Calculations on CoPO<sub>4</sub> (cobalt(III) phosphate) (Pc, no. 7) with r2SCAN+U yield a magnetic moment of 0.00 μB/atom.
Calculations on CuMg<sub>3</sub>Rh<sub>4</sub> (Pmmm, no. 47) with r2SCAN yield a magnetic moment of 0.00 μB/atom.
With r2SCAN, we obtain for Nb2VFe3 (P63/mmc) a magnetic moment of 0.00 μB/atom.
With r2SCAN, we obtain for SrV3O9 (C2221) a magnetic moment of 0.08 μB/atom.